Computed values

RbRhTe2 in R3m / PET-MAD-S 1.6+D3(BJ) (machine-learned potential) / bulk modulus: 48 GPa
PbSnSSe in R-3m, -2% biaxial strain in the (0001) plane / OFR2 / theoretical band gap: 0.00 eV
Li2TaNbO6 in P1 / MACE-MPA-0 (machine-learned potential) / shear modulus (Hill average): 33.72 GPa / Young's modulus (Hill average): 86.86 GPa / highest zone-centre vibration of the computed cell: 745.5 cm⁻¹ / energy of mixing from LiTaO3 and LiNbO3 in the P-1 structure: -0.725 meV/atom / Poisson's ratio (Hill average): 0.288 / longitudinal speed of sound in a polycrystal: 4.778 km/s
wakefieldite (yttrium orthovanadate) / evGW@r2SCAN / theoretical band gap: 6.18 eV [measured: band gap 3.7 eV (host lattice of activated phosphor)]
Cu2SnTe3 in Cm / DFT-PBEsol / density of states within about 0.4 eV of the Fermi level: 0.241 states/eV per atom
zinc-blende aluminum antimonide, -1% uniaxial strain along [110] / DFT-r2SCAN / density: 4.200 g/cm³ / mean distance to the nearest neighbour: 2.669 Å / shortest distance from Al to its first shell of neighbours: 2.669 Å / longest distance from Al to its first shell of neighbours: 2.677 Å / mean transverse strain: 0.244 % [measured: unstrained AlSb (F-43m): density 4.26 g/cm³ (300 K)]
MgCd2Zn2O5 in R3m, +1% biaxial strain in the (10-10) plane / DFT-r2SCAN / energy relative to the unstrained cell: 1.389 meV/atom / mean in-plane stress, positive in tension: 1.665 GPa
MgNbPd6 in P4/mmm / LAK / formation energy: -0.43 eV per atom
BaCuTe2 in I-4m2 / DFT-PBEsol / lowest optical phonon at the zone centre (negative if imaginary): 37.63 cm⁻¹
Sn2PtS3Se3 in Cm, at 2 GPa / r2SCAN+rVV10 / lowest optical phonon at the zone centre (negative if imaginary): 58.03 cm⁻¹
indium(I) sulfide (In2S) in P-3m1 / HSEsol+SOC / lowest optical phonon at the zone centre (negative if imaginary): 80.39 cm⁻¹
Ca2AgSi in Fm-3m / DFT-PBEsol / elastic constant C44: 40.68 GPa / Poisson's ratio (Hill average): 0.309 / longitudinal speed of sound in a polycrystal: 4.511 km/s / transverse speed of sound in a polycrystal: 2.373 km/s / elastic Debye temperature: 278.1 K